Calculated properties

Crystal & Symmetry & Method & Remark & Result \\
\hline
Cu$_{3}$TaTeS$_{3}$ & R3m, No. 160 & r2SCAN & signs depend on the cell's orientation & Pockels tensor component r$_{33}$ (electronic part) -1.19 pm/V; Pockels tensor component r$_{13}$ (electronic part) 1.17 pm/V; Pockels tensor component r$_{51}$ (electronic part) 1.14 pm/V; Pockels tensor component r$_{22}$ (electronic part) 0.12 pm/V \\
MoO$_{3}$ & R3c, No. 161 & r2SCAN & signs depend on the cell's orientation & Pockels tensor component r$_{51}$ (electronic part) -4.17 pm/V; Pockels tensor component r$_{33}$ (electronic part) -6.20 pm/V; Pockels tensor component r$_{22}$ (electronic part) -1.93 pm/V; Pockels tensor component r$_{13}$ (electronic part) -3.39 pm/V \\
LaInGeS$_{4}$ & P2$_{1}$, No. 4 & r2SCAN and r2SCAN+rVV10 & signs depend on the cell's orientation & Pockels tensor component r$_{32}$ (electronic part) -0.83 pm/V; Pockels tensor component r$_{22}$ (electronic part) 0.75 pm/V; Pockels tensor component r$_{12}$ (electronic part) -0.54 pm/V; Pockels tensor component r$_{61}$ (electronic part) -0.60 pm/V; Pockels tensor component r$_{52}$ (electronic part) 0.49 pm/V; Pockels tensor component r$_{43}$ (electronic part) -0.96 pm/V \\
Y$_{6}$MgSi$_{2}$S$_{14}$ & P3, No. 143 & r2SCAN & signs depend on the cell's orientation & Pockels tensor component r$_{13}$ (electronic part) 0.02 pm/V; Pockels tensor component r$_{33}$ (electronic part) 0.37 pm/V; Pockels tensor component r$_{51}$ (electronic part) 0.02 pm/V; Pockels tensor component r$_{41}$ (electronic part) 0.00 pm/V; Pockels tensor component r$_{22}$ (electronic part) 0.02 pm/V; Pockels tensor component r$_{11}$ (electronic part) 0.02 pm/V \\